We ran LDA on r2SCAN+rVV10 geometries on a free-standing brookite TiO₂(001) slab with 6 cation layers (indexing cell 9.2 Å × 5.4 Å × 5.1 Å, O-to-NH substitution density of 2 per 50 Å² per side) (remark: not checked against measurements; these methods wrongly put other TiO2 phases below rutile) and found that its energy relative to the bulk rutile (P42/mnm) phase and free NH3 and H2O at 0 K is 445.6 meV per cation and its energy of the parent bulk crystal relative to bulk rutile (P42/mnm) is -31.7 meV per cation.